Task: estimate the G0W0@r2SCAN, before the exciton result for Cs2Hg3I8 [Cm].
Answer: calculated QP gap E_g (G₀W₀, no e–h interaction) 3.47 eV

Q: What does r2SCAN meta-GGA give for ZnBe3Te4 [P-43m]?
A: The mean atomic volume is 24.1 Å^3/atom.

Q: What does r2SCAN meta-GGA give for Ag3(SeO4)F [P-43m]?
A: The mean atomic volume is 14.8 Å^3/atom.

Task: estimate the r2SCAN+rVV10 result for CaAl12Si4O27 [P-3].
Answer: mean atomic volume 8.8 Å^3/atom

Q: What does HSE06 hybrid DFT give for SbTeBr [P3m1]?
A: The calculated min. direct gap is 1.26 eV and the calculated band gap including spin-orbit coupling is 0.96 eV.

Task: estimate the r2SCAN meta-GGA result for Pd5Al3 [Pbam].
Answer: magnetic moment per atom 0.00 μB/atom

Q: What does r2SCAN meta-GGA give for Nb3Mn3C [I4_1md]?
A: The theoretical density is 7.54 g/cm3, the decomposition energy ΔE_d (compound minus competing phases) is -1 meV per atom, the cohesive energy (E_coh) is 5.50 eV per atom and the DOS at the Fermi level is 0.46 per eV per atom.

Task: estimate the r2SCAN meta-GGA result for the (331) surface of zinc-blende GaAs [F-43m] (remark: may be polar).
Answer: surface energy σ 0.98 J/m^2
In experiments on GaAs (F-43m), the surface energy is 0.76 J/m² ((110) face, fracture surface energy).

Task: estimate the r2SCAN meta-GGA result for the (102) facet of Pt5SiSb [P4/mmm].
Answer: electron work function 4.95 eV

Q: What does r2SCAN+rVV10 give for La2PbTe [R-3m]?
A: The mean atomic volume is 35.3 Å^3/atom.

Task: estimate the r2SCAN+rVV10 result for CuGeAsTe [Pmn2_1].
Answer: theoretical density 5.86 g/cm3, decomposition energy ΔE_d (compound minus competing phases) 15 meV per atom, cohesive energy (E_coh) 3.51 eV per atom and DOS at the Fermi level 0.15 per eV per atom

Task: estimate the AFQMC on cohesion (against r2SCAN) result for Ba2SeO5 [I4mm].
Answer: auxiliary-field quantum Monte Carlo correction to the cohesive energy -0.02 eV per atom

Task: estimate the r2SCAN meta-GGA result for K2NiF4-type Sr2CrO4.
Answer: magnetic moment per atom 0.00 μB/atom

Task: estimate the r2SCAN+rVV10 result for the (011) facet of AuInI4 [P2_1/m].
Answer: surface energy σ 0.13 J/m^2

Q: What does r2SCAN meta-GGA give for Ca8Y [I4/mmm]?
A: The mean atomic volume is 41.7 Å^3/atom.

Q: What does r2SCAN meta-GGA give for Zr2NiP2 [P6_3/mmc]?
A: The mean atomic volume is 16.1 Å^3/atom.

Task: estimate the r2SCAN meta-GGA result for Fe14ZnGe [Cmmm].
Answer: largest atomic magnetic moment 2.85 Bohr magnetons, saturation magnetic polarisation J_s 2.23 T, absolute spin polarisation at the Fermi level 33 % and FM stabilisation energy against the most favourable competing order 53 meV per magnetic atom

Q: What does r2SCAN meta-GGA give for Y2MoO6 [P2_12_12_1]?
A: The shear modulus of elasticity is 51 GPa and the Young's modulus E is 136 GPa.

Task: estimate the r2SCAN meta-GGA result for the (331) facet of TaW3 [Fm-3m].
Answer: surface energy σ 3.66 J/m^2

Task: estimate the r2SCAN meta-GGA result for SrGaAsO [P63mc].
Answer: B_0 65 GPa

Task: estimate the r2SCAN+rVV10 result for Al5As3Se3 [Pmm2].
Answer: theoretical density 3.79 g/cm3, decomposition energy ΔE_d (compound minus competing phases) 8 meV per atom and cohesive energy (E_coh) 4.05 eV per atom

Task: estimate the r2SCAN+rVV10 result for Rb2ZrTe3 [P2_1/c].
Answer: B_0 16 GPa

Task: estimate the r2SCAN+rVV10 result for PbLa2Br2 [P-3m1].
Answer: magnetic moment per atom 0.00 μB/atom

Q: What does r2SCAN+rVV10 give for wurtzite SiC?
A: The theoretical density is 3.23 g/cm3, the decomposition energy ΔE_d (compound minus competing phases) is -319 meV per atom and the cohesive energy (E_coh) is 6.58 eV per atom.
Experiment gives it a density of 3.2 g/cm³ (2H wurtzite, single crystal, X-ray density, X-ray diffraction). Experiment gives SiC (phase not stated) a cohesive energy of 6.34 eV per atom (bulk 3D crystal).

Q: What does r2SCAN meta-GGA give for AgGaAl4S8 [P-42m]?
A: The B_0 is 44 GPa.

Q: What does r2SCAN, Reuss's bound at 300 K give for FeCo4 [I4/m]?
A: The bulk modulus (Reuss bound) at room temperature calculated with r²SCAN is 194.1 GPa.

Task: estimate the r2SCAN+U result for SrLaFeO4 [I4mm].
Answer: B_0 151 GPa

Q: What does r2SCAN+rVV10 give for MgHg2CdTe4 [I-42m]?
A: The enthalpy of formation is -0.46 eV per atom.

Task: estimate the GW (G0W0@HSE06) result for Ag2Ga2Se3S [C2] (start: HSE06).
Answer: calculated band gap E_g 1.99 eV

Q: What does HSE06 hybrid DFT give for CaPbF6 [Fm-3m]?
A: The calculated band gap E_g is 5.99 eV.

Task: estimate the r2SCAN meta-GGA result for the (001) surface of LaCu [Pnma].
Answer: surface energy σ 1.04 J/m^2

Q: What does HSE06 hybrid DFT give for carlfriesite (CaTe3O8)?
A: The calculated band gap E_g is 3.70 eV.